Computed values

crystal & space group & functional & total magnetic moment per atom [μ_B/atom] \\
\hline
Sr$_3$Ca$_5$Mn$_8$O$_{24}$ & Pmc2$_1$ & r2SCAN+U & 0.00 \\
Mo$_3$CrRh$_{11}$Pt & Amm2 & DFT-r2SCAN & 0.00 \\
AuGaSiO5 & C2/m & DFT-r2SCAN & 0.00 \\
KLiO$_2$ & P6$_3$/mmc & DFT-r2SCAN & 0.00 \\
FeGa$_2$S$_5$ & Pnnm & r2SCAN+rVV10 & 0.00 \\
InHf$_3$N$_5$ & Cmcm & DFT-r2SCAN & 0.00 \\
Be$_3$In$_2$O$_4$ & Cmm2 & DFT-r2SCAN & 0.00 \\
zinc zirconate (ZnZrO$_3$) & P6$_3$mc & DFT-r2SCAN & 0.00 \\
MnPdGa4 & I4/mmm & DFT-r2SCAN & 0.00 \\
La2MgPtSe5 & P21/c & r2SCAN+rVV10 & 0.00 \\
CrMo$_2$BO$_6$ & Pnma & r2SCAN+U & 0.00 \\
CaAuSF & Cmme & DFT-r2SCAN & 0.00 \\